DFT results

orthorhombic Rb$_2$Co$_2$NiS$_4$ (space group Fmmm, No. 69), neutral Ni vacancy defect ($\mathrm{Vac_{Ni}}$), 36-atom cell
functional: LDA
calculated HOMO-LUMO gap: 0.000 eV

rhombohedral Li$_2$TlBiCl$_6$ (space group R$\bar{3}$, No. 148), substitutional Zn impurity at the Li site ($\mathrm{Zn_{Li}}$), 1 in 6
functional: DD-RSH-CAM
calculated HOMO-LUMO gap: 3.014 eV
total magnetic moment per cell: 1 Bohr magnetons
highest spin magnetic moment among all atomic sites: 0.404 Bohr magnetons

Ga5Al3Te3Se5 (space group P3m1), Si substituting for Ga (site 4 of 5), 1 in 15
functional: HSE06+D3(BJ)
calculated HOMO-LUMO gap: 0.000 eV

rhombohedral Mo$_2$S$_2$SeTe (space group R3m, No. 160), substitutional P impurity at the S site ($\mathrm{P_{S}}$) (site 2 of 2), 25% P
functional: rVV10
calculated HOMO-LUMO gap: 0.000 eV

monoclinic Ge$_2$Sb$_4$S$_3$Te$_5$ (space group Cm, No. 8), substitutional In impurity at the Ge site ($\mathrm{In_{Ge}}$) (site 2 of 2), 1 in 6
functional: r²SCAN
calculated HOMO-LUMO gap: 0.000 eV

cubic CaSiO$_3$ perovskite, substitutional Y impurity at the Ca site ($\mathrm{Y_{Ca}}$), 25% Y
functional: HSE
calculated HOMO-LUMO gap: 0.000 eV

orthorhombic InGa$_6$As$_7$ (space group Imm2, No. 44), substitutional Sb impurity at the As site ($\mathrm{Sb_{As}}$) (site 4 of 4), 1 in 14
functional: GGA-PBEsol
calculated HOMO-LUMO gap: 0.145 eV

tetragonal In$_2$GaAlTe$_4$ (space group I$\bar{4}$2m, No. 121), substitutional Pb impurity at the In site ($\mathrm{Pb_{In}}$), 1 in 8
functional: N12
calculated HOMO-LUMO gap: 0.000 eV